Simulation summary

[HSE03] hexagonal KPbBi [#186], (11-20) slab, 9.3-Å-thick slab: E_vac − E_F = 2.26 eV
[RPA@r2SCAN] tetragonal H4NBr: ΔE_f = -0.53 eV/atom; vs measured: H4NBr (solid, Pm-3m): formation enthalpy = -270.3 kJ/mol (298 K)
[vdW-DF-cx] hexagonal TiNbMo2N4 [#187], (11-20) slab, 4.3-Å-thick slab: E_vac − E_F = 3.54 eV
[TM] Y3PtIn3Sn2, slab model of the (10-10) surface, ~13 Å thick, indexed on the ordered crystal's axes, outermost Sn replaced by Pb: E_vac − E_F = 3.44 eV
[r2SCAN+SOC] cubic VRuRhZn [#216], (1 1 0) slab, 4.2-Å-thick slab (remark: doubtful): density of states within about 0.2 eV of the Fermi energy = 0.656 states/eV per atom
[PBEsol] monoclinic CsClF2 [#12], (0 1 0) slab, 12.1-Å-thick slab: calculated E_g (direct) = 3.322 eV
[LDA] Cu3Au-type VIr3, (3 1 1) slab, 4.6-Å-thick slab: E_vac − E_F = 5.10 eV
[PBEsol] tetragonal Nb2Au3 [#139], (1 1 0) slab, 6.1-Å-thick slab: surface energy σ = 1.89 J/m²
[vdW-DF3-opt1] α-WO3 [#129]: bulk modulus B_0 = 183 GPa; vs measured: WO3 (P21/c): bulk modulus = 27 GPa
[r2SCAN] tetragonal Sc2Pt3CuSi4 [#115], neutral Pt on the Sc site, 40-atom cell, chemical potentials of the pure elements: defect formation enthalpy ΔH_f = 2.64 eV
[PBEsol] Rh4Co [I4/m]: ΔE_f = 0.04 eV/atom
[BLYP] MgCdSSe [Pmc21]: calculated widest DOS gap near the Fermi level E_F = 1.846 eV, calculated energy separation between the highest filled and lowest empty states = 1.846 eV
[HSE12] K2TiBr4I2 [C2/m], (001) surface, 12.5 Å film: valence band maximum below the vacuum level = 6.91 eV
[r2SCAN+SOC] full-Heusler ScPd2Sn: density of states within about 0.4 eV of the Fermi energy = 0.453 states/eV per atom
[r2SCAN] monoclinic TiNiCu2 [#11], (0 1 0) slab, 7.5-Å-thick slab: average nearest-neighbor distance = 2.398 Å, slab thickness between the outermost nuclei = 5.694 Å, shortest interatomic distance d_min = 2.275 Å
[SevenNet-l3i5 (machine-learned potential)] MnPtPd2 [P4/mmm], neutral Pt-on-Mn antisite, 32-atom cell, from the pure elements: defect formation enthalpy ΔH_f = 1.40 eV
[MACE-MPA-0 (machine-learned potential)] monoclinic Mg2HfO4 [#12]: V/N = 13.2 Å^3/atom
[PBEsol] orthorhombic CeIrSb [#62], neutral Ce vacancy, 24-atom cell, chemical potentials of the pure elements: defect formation enthalpy ΔH_f = 3.74 eV
[PBEsol] WPt5Zn4 [P4/mmm]: V/N = 14.2 Å^3/atom
[HSE12s] tetragonal AgSn [#87], (1 1 0) slab, 15.0-Å-thick slab: density of states within about 0.2 eV of the Fermi energy = 0.346 states/eV per atom
[r2SCAN] monoclinic In2AlAs2Sb [#8], (0 1 0) slab, 4.3-Å-thick slab: electron affinity (EA) = 3.56 eV
[r2SCAN] orthorhombic P2S3 [#31], nanosheet, N = 4 layers: calculated E_g (direct) = 2.734 eV
[vdW-DF-C09] monoclinic La2NiZnO6 [#12], neutral H interstitial, 40-atom cell, chemical potentials of the pure elements (remark: doubtful: it includes the strain energy of another functional's geometry): defect formation enthalpy ΔH_f = 0.33 eV
[r2SCAN+rVV10] tetragonal TaNi7As2 [#139], neutral Ta on the Ni site (12-fold site), 50-atom cell, chemical potentials of the pure elements: defect formation enthalpy ΔH_f = 1.14 eV